| formula | space group | system | method | remark | result |
|---|---|---|---|---|---|
| Cu2O(100) with 5.6 bridging OH per nm² (a model of copper's native oxide) | - | pentakis(dimethylamido)tantalum adsorbed, 1.43 nm² cell | r2SCAN+rVV10 | - | difference in cell dipole moment, after minus before adsorption (positive if its positive end points outward) 0.22 e Å; adsorption-energy ZPE correction 0.00 eV; entropy change on adsorption (harmonic approximation, 250 °C, 1 bar) -211 J/(mol K) |
| non-crystalline In–Ga–Zn oxide with [In]:[Ga]:[Zn] = 2:1:2 | - | O atom (bonded to 1 In, 1 Ga and 1 Zn at 1.93 to 2.08 Å), no defects, quench #3 | LAK on r2SCAN geometries | such values missed their lab check; a learned potential made the glass | ¹⁷O QCC (C_Q) 3.23 MHz |
| InAs (space group F-43m) doped with 6.6×10²⁰ cm⁻³ Si occupying 3.7% of the In sublattice | - | periodic dopant array, charge state q = 0, cell fixed to the undoped r2SCAN+rVV10 lattice, no SOC | TASK on r2SCAN geometries | not checked against measurements | VBM shift upon doping, with host-core alignment -0.059 eV; valence-band-edge spectral weight after doping 96 %; silicon character of the valence band edge 0.2 %; host-core-aligned shift of the conduction band minimum (CBM) with doping -0.189 eV; spectral weight retained by the conduction band edge 91 %; Si character at the bottom of the conduction band 4.3 % |
| the aqueous cleavage of the Si-O bond of SiF3-OSiF3 (a cluster model of SiO2) by F⁻ | - | 3 further explicit waters, etchant at 1 mol/L, associative path | ωB97M-V/SMD//B3LYP-D4 | this method missed its lab check; the change with temperature is unreliable | overall free-energy barrier ΔG‡ (80 °C, largest climb from the reactants or any earlier minimum) 42.1 kJ mol⁻¹; decadic logarithm of the Eyring–Polanyi rate per bond in s⁻¹ at 80 °C with etchant at 1 mol dm⁻³ 6.6 |
| wurtzite GaN alloyed with B at 12.5% of the cation sites | - | unstressed single-domain crystal, disorder represented by a single Ga₄₂B₆N₄₈ quasirandom cell | HSE | not checked against measurements | C11 394 GPa; C12 139 GPa; C13 107 GPa; C33 417 GPa; C44 110 GPa |
| reaction cyclo[CH(SiH3)CHCHCHCH]* → cyclo[CH(SiH2)CHCHCHCH]* + H* on Si/Ti-terminated C54-TiSi2(131) (axes a < b < c) | - | - | r2SCAN+rVV10//rev-vdW-DF2 | not checked against measurements; an adsorbate has partly split | reaction energy with each species adsorbed separately -0.12 eV |
| gaseous Mo(OSiH2OSiH2OSiH2OSiH2Cl)Cl4 | - | - | ωB97M-V//ωB97X-D3(BJ) | - | ground-state spin degeneracy 2S+1 2 |
| m-HfO₂ | - | N–F defect pair (Nᵢ–F_O), charge +1, spin 1/2, on the O site with 3 Hf at a mean 2.08 Å, about C1 symmetry, nucleus: N with 1 O at 1.39 Å and 4 Hf at 2.20 to 2.92 Å, part of the defect and with the most spin | HSE | this charge is never the stable one | p-projected spin magnetization within the atom's PAW sphere 0.501 electrons |
| amorphous In-Ga-Zn oxide (In:Ga:Zn = 4:2:3) | - | O atom (bonded to 2 In and 2 Zn at 1.95 to 2.51 Å), defect-free, quenched sample 1 | r2SCAN with semicore states | such values missed their lab check; a learned potential made the glass | ¹⁷O QCC (C_Q) -3.17 MHz |
| a-InZnO (In:Zn = 1:2) | - | In atom (neighbours O at 2.05, 2.13, 2.16, 2.19 and 2.22 Å; nearest metal Zn at 3.05 Å; 3.3 Å from the defect) at interstitial H (charge 0; as H on metal; nearest metals Zn at 1.7 Å, In at 2.2 Å, Zn at 2.3 Å, Zn at 2.7 Å and In at 3.2 Å) | r²SCAN | a learned potential made the glass; the structure isn't a minimum in HSE06; this form is never the stable one in HSE06 | integrated s spin density within the atom's PAW sphere -0.001 electrons; p-projected spin density integrated over the atomic PAW sphere -0.002 electrons; d-orbital spin population in the atom's PAW sphere 0.000 electrons |
| β-Si3N4(0001) with 6.0 OH and 6.0 NH per nm², carrying the product of O-H* + Ru(tmm)(CO)3 → O-Ru(CO)3(tmm·H)* | - | reaction Ru(CO)3(tmm·H)* + H2 → Ru(CO)2(tmm·H)(H2)* + CO, 1.50 nm² cell | rev-vdW-DF2//r2SCAN+rVV10 | not checked against measurements; the slab has a lower form | energy change of reaction from isolated reactants to adsorbed products 0.76 eV; reaction energy from the separated reactants to the separated products 0.88 eV; energy of desorption of the volatile product 0.13 eV |
| gaseous InCl2(NC4H8) | - | name: dichloro(pyrrolidino)indium | ωB97M-V//ωB97X-D3(BJ) | - | contribution of indium 5s atomic orbitals to the molecular orbital holding the excess electron in the relaxed anion 34 %; contribution of indium 5p atomic orbitals to the molecular orbital holding the excess electron in the relaxed anion 22 %; contribution of chlorine 3p atomic orbitals to the molecular orbital holding the excess electron in the relaxed anion 17 %; contribution of nitrogen 2p atomic orbitals to the molecular orbital holding the excess electron in the relaxed anion 16 %; portion of the geometry-optimised anion's extra-electron orbital falling outside the shells occupied in the free atoms 6 %; excess-electron orbital RMS radius (optimised anion) 2.2 Å |
| ZrAu3 | Pmmn | r2SCAN structure, axes a < c < b | LAK | - | Sharvin conductance per unit area through the (001) plane 0.410 ×10¹⁵ S/m²; Sharvin conductance per unit area through the (100) plane 0.481 ×10¹⁵ S/m²; Sharvin conductance per unit area through the (010) plane 0.702 ×10¹⁵ S/m²; Sharvin conductance per unit area through the (110) plane 0.547 ×10¹⁵ S/m²; Sharvin conductance per unit area through the (101) plane 0.474 ×10¹⁵ S/m²; Sharvin conductance per unit area through the (011) plane 0.553 ×10¹⁵ S/m² |
| a-InGaO (In:Ga = 1:2) | - | In atom (bonded to 5 O at 2.10 to 2.29 Å), no defects, quench #2 | r2SCAN with semicore states | such values missed their lab check, which had only other elements; a learned potential made the glass | ¹¹⁵In quadrupolar coupling constant C_Q 302 MHz |
| gas-phase dissociative ionization e⁻ + WOCl4(OMe2) → WOCl4⁺ + Me2O + 2 e⁻ | - | - | ωB97M-V//ωB97X-D3(BJ) | not checked against measurements | 0 K thermochemical limit for the reaction 11.14 eV |
| [In(SO₃)(H₂O)₅]⁺(aq) | - | pentagonal bipyramidal, singlet, ligand bound by 2 O; ligand, in any protonation state: sulfite | ωB97M-V/SMD//B3LYP-D4 with 12 explicit outer waters | - | net intrinsic atomic orbital charge of the outer-sphere water molecules 0.40 e |
| ruthenium–palladium neutral-atom pair in isolation | - | spin-polarized (unrestricted), lowest state found | scalar-relativistic r2SCAN | - | ⟨S^2⟩ at 0.8 Å separation 2.05; ⟨S^2⟩ at 0.9 Å separation 2.04; ⟨S^2⟩ at 1 Å separation 2.03; ⟨S^2⟩ at 1.1 Å separation 2.01; ⟨S^2⟩ at 1.2 Å separation 2.01; ⟨S^2⟩ at 1.3 Å separation 2.01 |
| gaseous SiF2(NEt2) | - | name: (diethylamido)difluorosilicon | PBE0-D3(BJ)//ωB97X-D3(BJ) | not checked against measurements | first vertical ionization energy 8.02 eV; adiabatic ionization potential 7.01 eV; vertical electron affinity 0.74 eV; electron affinity (adiabatic) 1.66 eV; VDE of the anion 2.54 eV |
| aq. reaction producing SiH₃(NH₂) + SiF(OH)₂(CH₂SiH₃) from HF + Si(OH)₂(NHSiH₃)(CH₂SiH₃) | - | undissociated solutes at 1 mol L⁻¹ in pure water, no explicit solvent molecules | LC-ωPBE-D3(BJ)/SMD//B3LYP-D4 | checked against only a few measurements; the continuum hydrates HF too weakly | G(products) − G(reactants) at 25 °C -70.3 kJ mol⁻¹ |
| polar orthorhombic (Pca21) Hf0.5Zr0.5O2 with Y on 12.5% of the cation sites and W on 6.25% of the cation sites | - | stress-free, one quasi-random Hf13Zr13Y4W2O64 cell | GGA-PBEsol | not checked against measurements | average high-frequency dielectric constant ε∞ 5.35 |
| cubic Al | No. 225 | (111)[-1-12] shear loading, all other σij = 0 | r²SCAN | - | τ_true(γ = 1.4%) 0.58 GPa; τ_true(γ = 3.5%) 1.47 GPa; τ_true(γ = 7%) 2.97 GPa; τ_true(γ = 10.5%) 4.48 GPa; τ_true(γ = 14%) 5.70 GPa |
| cubic BN | No. 216 | substitutional O impurity at the N site (O_N) | DD-RSH-CAM | - | dNN(O–B) at q = -1 1.52 Å; magnitude of the O displacement from its lattice site for defect charge -1 0.18 Å |
| silicon (100) (clean p(2×2) asymmetric-dimer starting surface, HF uptake 6.8 nm⁻²) | - | recoil ejection of SiF3 from the surface, 4.895 eV of recoil energy imparted along the outward normal to the entire SiF₃ moiety, attached via 1 Si–Si bond with its Si lying 1.17 Å beneath the topmost atom, 1.18 nm² simulation cell, 0 K, single run | r2SCAN molecular dynamics | - | kinetic energy of the SiF₃ centre-of-mass motion normal to the surface after 16.3 fs 4.15 eV; kinetic energy of the SiF₃ centre-of-mass motion normal to the surface after 34.3 fs 3.02 eV; kinetic energy of the SiF₃ centre-of-mass motion normal to the surface after 53.8 fs 2.00 eV; kinetic energy of the SiF₃ centre-of-mass motion normal to the surface after 82.3 fs 0.98 eV; kinetic energy of the SiF₃ centre-of-mass motion normal to the surface after 122.8 fs 0.46 eV |
| parallel bilayer of GaSe-type AlTe on InSe sliding from AbbA BccB to AbbA CaaC stacking | - | registry given bottom first, anions in caps, strained to a shared lattice constant a | r2SCAN+rVV10 | not checked against measurements | sliding barrier (out of AbbA BccB stacking) 18.37 meV per unit cell; sliding barrier per area (out of AbbA BccB stacking) 1.298 meV/Å²; sliding barrier (out of AbbA CaaC stacking) 16.25 meV per unit cell; peak interlayer shear stress (out of AbbA BccB stacking) 274 MPa |
| the reaction RuCl4* + H* → RuCl3* + HCl* on Ru(0001) | - | - | harmonic transition-state theory on r2SCAN+rVV10//rev-vdW-DF2 | the same calculation in rev-vdW-DF2 missed its lab check on barriers; probably too high; only an estimate, as no saddle converged | log10 of the site-normalized forward rate constant in s⁻¹ at unit coverages, 200 °C -8.0; log10 of the site-normalized forward rate constant in s⁻¹ at unit coverages, 300 °C -3.7; log10 of the site-normalized forward rate constant in s⁻¹ at unit coverages, 400 °C -0.6 |
| adsorbed CH₃CCH species on the N-terminated (10-11) facet of ε-phase TaN | - | - | rev-vdW-DF2 | - | ΔE_ZPE upon adsorption 0.03 eV; Bader charge on the adsorbate (net) -1.27 e; ΔΦ upon adsorption (1 adsorbate per 1.12 nm²) -0.21 eV; highest-frequency harmonic mode of the adsorbate 3002 cm⁻¹ |
| O-terminated TiN(111) with 1 ML O on the sites of the next N layer and H on 1/3 of the O atoms | - | 3-hexyne adsorbed, lateral cell area 0.93 nm², under 10 Pa of gas | transition-state theory on optB88-vdW//r2SCAN+rVV10 | not checked against measurements | base-10 logarithm of the equilibrium fractional coverage of the intact adsorbate at 250 °C, without reactions -4.5 |
| electron-induced dipolar dissociation (DD) of an isolated NiBr molecule into Ni⁺ and Br⁻ | - | - | CCSD(T)//ωB97X-D3(BJ) | not checked against measurements | 0 K thermochemical limit for the reaction 7.71 eV |
| Ga- and Nb-codoped o-ZrO₂ (Pca2₁), Ga at 3.12% and Nb at 3.12% of the cation sublattice | - | stress-free, single Zr₃₀GaNbO₆₄ special quasirandom structure, collective polarization reversal through the nonpolar tetragonal intermediate | r2SCAN+rVV10 | - | mean anion displacement relative to the cations 0.548 Å; average effective charge carried by an anion during switching -1.97 e |
| OBO* → BO* + O* on Rh(211) | - | - | r2SCAN+rVV10//rev-vdW-DF2 | not checked against measurements; the slab's lower magnetic state isn't used | reaction energy with each species adsorbed separately 0.34 eV |
| gas-phase reaction SiCl(NMe2)3 → Si(NMe2)3 + Cl | - | - | a collision-limit estimate on r2SCAN-D4//PBE0-D3(BJ) | not checked against measurements | log10 of an upper bound on the high-pressure rate constant in s⁻¹ at 200 °C -35.8; log10 of an upper bound on the high-pressure rate constant in s⁻¹ at 300 °C -26.6; log10 of an upper bound on the high-pressure rate constant in s⁻¹ at 400 °C -20.1 |
| amorphous InGaZnO₄ quenched at 3 K/ps | - | O atom (bonded to 2 In and 1 Ga at 1.85 to 2.17 Å), no defects, quench #2 | r2SCAN with semicore states | such values missed their lab check; a learned potential made the glass | ¹⁷O QCC (C_Q) 4.17 MHz |